DFT results

According to r²SCAN, the (0 1 0) facet of Sr<sub>2</sub>Ir<sub>2</sub>Si (space group C2/c) (9.2 Å film) has a specific surface energy of 1.17 J/m^2.
According to r²SCAN, a substitutional antimony impurity at the selenium site (site 2 of 4) in Hg<sub>5</sub>Zn<sub>2</sub>Se<sub>7</sub> (space group P1) (1 in 14) has a lattice constant a of 6.081 Å, a unit cell dimension b of 7.372 Å, a unit-cell parameter c of 9.572 Å, an average distance from the dopant site to its 4 nearest neighbors of 2.672 Å and a relative variation of the volume per atom of 1.090 %.
At the GGA-PBEsol level, a neutral boron interstitial in La<sub>2</sub>Nb<sub>2</sub>O<sub>5</sub>S<sub>2</sub> (space group I4/mmm) (33-atom cell, from the pure elements) shows a formation energy E<sub>f</sub> of 2.14 eV.
According to r²SCAN, Se at the P position (Se$_\text{P}$) (next to 3 Al and 1 Ga) in ordered In$_{0.25}$Ga$_{0.25}$Al$_{0.5}$P (space group R3m) (1/16 substitution) has a lattice constant a of 3.963 Å, a unit-cell parameter c of 38.54 Å, an average distance from the dopant site to its 4 nearest neighbors of 2.540 Å and a relative variation of the volume per atom of 0.860 %.